Computed values

[RPBE on rescaled r²SCAN geometries] Al (space group Fm3̄m), (111) cleavage through a layer of substitutional Au on Al sites, Au coverage 3.63 atoms nm⁻² or 1 per 4 primitive 1×1 cells, no net cell charge, cleavage through a 2.30 Å interlayer gap (remark: not checked against measurements): change in work of separation per Au solute atom vs. the undoped crystal, without surface relaxation = -0.26 eV, ideal cleavage strength (rigid separation, estimated at the opening where the r2SCAN stress peaks) = 10.1 GPa, relative change in cohesive strength vs. the pure crystal (estimated at the r2SCAN peak-stress separation) = -6.5 %
[TASK] Si₄O₅N₂/Si(001) interface, Si dangling bond (backed by three Si, a centre of the Pb family) with added S near the interface, distance from interface 1 into the Si: 0.9 Å (remark: one site in one model; one charge is only metastable; a lower structure may be missing; the passivant also bonds to other atoms; a nearby site is lower; a lower state of another sort isn't counted; includes a wider rearrangement of the stack; the same calculation in HSE06 missed its lab check): ε(+1/0) − E_VBM, Si = 1.40 eV
[ωB97M-V//r²SCAN+rVV10] bare bixbyite In2O3(111), ligand transfer O* + SF4 → O-SF3* + F*, which hands F to a top In atom (originally bonded to 5 O), 1.78 nm² cell (remark: not checked against measurements): pre-reaction adsorption energy, negative for a bound state = -0.86 eV
[RPBE//rev-vdW-DF2] Zn(C₂H₅)₂F(a) + RuOF₃(a) → RuO(C₂H₅)F₃(a) + Zn(C₂H₅)F(a) on a Ru(0001) surface (remark: this method puts whole depositions too far uphill): Δ_rE for separately adsorbed species = -0.60 eV
[ωB97M-V//ωB97X-D3(BJ)] the gas-phase dissociative ionization e⁻ + MoO(Me-amd)2 → Mo(Me-amd)2 + O⁺ + 2 e⁻, Me-amd: N,N'-dimethylacetamidinato (remark: not checked against measurements): reaction threshold energy from thermochemistry at 0 K = 20.74 eV
[r²SCAN with semicore states] amorphous indium gallium zinc oxide with an atomic ratio of In:Ga:Zn = 1:3:2, O atom (bonded to 3 Ga at 1.83 to 2.04 Å), quenched sample no. 3, free of defects (remark: such values missed their lab check; a learned potential made the glass): ¹⁷O quadrupole coupling C_Q (eQV_zz/h) = 4.45 MHz
[r²SCAN on r²SCAN+rVV10 geometries] low-cristobalite SiO₂ (101) facet terminated by single silanols at 4.9/nm², O atom (in C4H10AlO4; bonded to H and O; accepting an H bond from O, donating an H bond to O) of the adsorbed product of the step O-AlMe(OiPr)* + O3 → O-Al(OiPr)(CH2-OOOH)* (earlier: AlMe2(OiPr) monomer binds at O-H and loses Me as CH4), surface coverage 0.61 nm⁻² (remark: the product may have lower forms): ground-state q_Bader(O) = -0.68 e
[DFT-r2SCAN] interstitial C at the coincidence interface of tetragonal MoSi2(110) with Ti-terminated TiN(111), one solute atom per 0.71 nm², matched at 4:9 surface cells, rotated by 0.1°, TiN strained by 0.9% and 0.6% (remark: this method missed its lab check; an idealized interface, with no sites tried inside the TiN; the conductor would break within itself first): ΔW_sep per solute atom (Rice-Wang), solute on the TiN fracture surface, negative for embrittlement = -0.76 eV, change in work of separation per unit area, solute on the TiN fracture surface = -0.17 J m⁻²